compound  space group  system  theory  remark  formation energy [eV]
Ca5InSi2  Fmmm  neutral Ca antisite on the In site, 32-atom host supercell, chemical potentials taken from the elemental phases  WC  doubtful: it includes the strain energy of another functional's geometry  2.1
Y2Pt2Bi  P4/mbm  neutral Pt antisite on the Y site, 30-atom host supercell, chemical potentials taken from the elemental phases  HSE06  doubtful: it includes the strain energy of another functional's geometry  3.0
Ta2CrMn8Al  P3m1  neutral vacant Ta site (next to 3 Al, 12 Mn and 1 Ta), 36-atom host supercell, chemical potentials taken from the elemental phases  PBEsol  -  4.4
In4Ga2AsSb5  P3m1  neutral vacant In site (site 3 of 4), 36-atom host supercell, chemical potentials taken from the elemental phases  SOGGA  doubtful: it includes the strain energy of another functional's geometry  1.8
Ag3Zn3Al  P63/m  neutral Zn-on-Al antisite, 28-atom cell, from the pure elements  HSE06  doubtful: it includes the strain energy of another functional's geometry  0.0
MgCuSi  P31m  neutral vacant Si site (next to 6 Cu and 3 Mg), 27-atom host supercell, chemical potentials taken from the elemental phases  PBEsol  -  0.4
CaPt4Ge2  P42/mnm  neutral native Ge interstitial, 28-atom host supercell, chemical potentials taken from the elemental phases  MACE-MPA-0 (machine-learned potential)  -  2.0
Pt5Pd7  Cm  neutral vacant Pt site (site 1 of 5), in the palladium-rich limit, using a cell of 36 atoms  PBEsol  -  1.1
Bi5SbTe9  P3m1  neutral native Sb interstitial, 45-atom host supercell, chemical potentials taken from the elemental phases  HSE06+D3(BJ)  doubtful: it includes the strain energy of another functional's geometry  2.1
Ca2RhPt3  R-3m  neutral C interstitial defect, 24-atom host supercell, chemical potentials taken from the elemental phases  PET-MAD-S 1.6 (machine-learned potential)  -  1.8
Ca2HfPt4Ga3  P-4m2  neutral C interstitial defect, 30-atom host supercell, chemical potentials taken from the elemental phases  PBEsol  -  1.3
Ca2Pt3Cu  R-3m  neutral Pt antisite on the Ca site, 24-atom host supercell, chemical potentials taken from the elemental phases  SevenNet-l3i5 (machine-learned potential)  -  1.9
cadmium diiodide  -  neutral vacant I site in a sheet, in the iodine-rich limit, using a cell of 36 atoms  r2SCAN+rVV10  -  3.3
AgCu2Al  P4mm  neutral Cu vacancy (9-fold site), 32-atom cell, from the pure elements  HSE06  doubtful: it includes the strain energy of another functional's geometry  0.7
Mg3Au2Zn2  Cmmm  neutral Au antisite on the Zn site, 28-atom host supercell, chemical potentials taken from the elemental phases  r2SCAN  -  -0.8
Zn3Se2Te  P3m1  neutral H interstitial defect, 48-atom host supercell, chemical potentials taken from the elemental phases  r2SCAN+D3(BJ)  doubtful  2.1
Ag6Sn5  C2/c  neutral vacant Sn site (site 3 of 3), in the tin-rich limit, using a cell of 44 atoms  PBEsol  -  1.2
Fe2Ir5Rh5  P-1  neutral Ir antisite on the Rh site (next to 2 Fe, 8 Ir and 2 Rh), 36-atom host supercell, chemical potentials taken from the elemental phases  SevenNet-l3i5 (machine-learned potential)  not the ground state  0.0
Ga2B5P6Sb  R3m  neutral Sb-on-Ga antisite (3-fold site), 42-atom cell, from the pure elements  PBEsol  doubtful: the cell's symmetry or starting geometry may have kept it from a lower structure  2.9
In3PSb2  P-3m1  neutral P-on-Sb antisite, 24-atom cell, from the pure elements  PET-OMat-S (machine-learned potential)  -  0.2
YPdSn  P31m  neutral Pd-on-Y antisite, 27-atom cell, from the pure elements  HSE06  doubtful: it includes the strain energy of another functional's geometry  2.6
Mg3Ga2O6  R3m  neutral Mg vacancy (site 1 of 3), 33-atom cell, from the pure elements  SevenNet-0 (machine-learned potential)  -  8.2
IrCuAl2  Cmme  neutral Al antisite on the Cu site, 32-atom host supercell, chemical potentials taken from the elemental phases  MACE-MPA-0 (machine-learned potential)  -  0.3
TaFe4In  F-43m  neutral vacant In site, 24-atom host supercell, chemical potentials taken from the elemental phases  SevenNet-l3i5 (machine-learned potential)  -  1.8
Sc4ZrN4  I4/m  neutral vacant Zr site, 36-atom host supercell, chemical potentials taken from the elemental phases  PBEsol  -  3.7
Ba3SrTa2O9  P63/m  neutral Ta vacancy, 30-atom cell, from the pure elements  PBEsol  doubtful: the cell, or its vacuum, may be too small for this result  16.6
Ti10VSb5  C2  neutral vacant Sb site (next to 8 Ti and 2 V), 32-atom host supercell, chemical potentials taken from the elemental phases  r2SCAN  -  4.2
Cu4TiTe4  I-42m  neutral Ti vacancy, 36-atom cell, from the pure elements  PET-OMat-S (machine-learned potential)  -  2.6
Cd8S7Se  R3m  neutral Cd interstitial, 48-atom cell, from the pure elements  PBEsol  -  2.3
ScCoZn  P31m  neutral Co-on-Zn antisite, 27-atom cell, from the pure elements  HSE06  doubtful: it includes the strain energy of another functional's geometry  -5.0
InGaB2As4  P1  neutral Ga antisite on the As site (next to 3 B), 32-atom host supercell, chemical potentials taken from the elemental phases  SevenNet-l3i5 (machine-learned potential)  -  0.7
CoPtNi2  P4/mmm  neutral Ni antisite on the Pt site, 32-atom host supercell, chemical potentials taken from the elemental phases  SevenNet-0 (machine-learned potential)  -  0.5